| Formula | Space group | Theory | Width of hyperbolic range [eV] | Mean interband ε2 from 800 to 2500 nm |
|---|---|---|---|---|
| BaAg$_{2}$InGa | Imm2 | r2SCAN | 0.00 | 28 |
| BiPt$_{2}$Te$_{3}$ | P$\bar{3}$m1 | r2SCAN+rVV10 | 0.00 | 43 |
| Ba$_{2}$MgPt$_{4}$Ge$_{3}$ | P$\bar{4}$m2 | r2SCAN | 0.00 | 29 |
| BaAg$_{2}$Zn | R3m | r2SCAN | 0.00 | 32 |
| NiAl$_{2}$ | I4/mmm | r2SCAN | 0.00 | 18 |
| ScCu6Ga6 | Immm | r2SCAN | 0.00 | 40 |
| Ag$_{6}$SnSb | Pmm2 | r2SCAN | 0.00 | 37 |
| Pd2Pt2P | Ccc2 | r2SCAN | 0.00 | 47 |
| SmAg2Ge2 | I4/mmm | r2SCAN | 0.00 | 32 |
| ScAg$_{4}$ | I4/mmm | r2SCAN | 0.00 | 33 |
| Ca2Pt3AgSi4 | P-4m2 | r2SCAN | 0.00 | 40 |
| Ba$_{2}$AgAl$_{2}$ | C2/c | r2SCAN | 0.00 | 25 |
| Pd2Pt3Al3 | Immm | r2SCAN | 0.00 | 35 |
| Sr$_{2}$Mg$_{3}$In$_{4}$ | Cmce | r2SCAN | 0.00 | 48 |
| SrMgAu$_{2}$In | I$\bar{4}$m2 | r2SCAN | 0.00 | 33 |
| YMg$_{5}$Ag$_{6}$ | P2/m | r2SCAN | 0.00 | 53 |
| Ni$_{2}$PdGa | P4/mmm | r2SCAN | 0.00 | 49 |
| VW$_{4}$Mo$_{2}$ | P$\bar{1}$ | r2SCAN | 0.00 | 31 |
| MgPd$_{5}$P$_{2}$ | Immm | r2SCAN | 0.00 | 36 |
| Ca$_{4}$Pt$_{2}$Zn$_{3}$ | C2/m | r2SCAN | 0.00 | 35 |
| Mg$_{3}$InGa$_{2}$ | P4/mmm | r2SCAN | 0.00 | 23 |
| Ti4TaNb2 | P-1 | r2SCAN | 0.00 | 58 |
| Sr2Rh5As4 | Fmmm | r2SCAN | 0.00 | 33 |
| Fe$_{5}$Ga$_{3}$ | Cmmm | r2SCAN | 0.00 | 35 |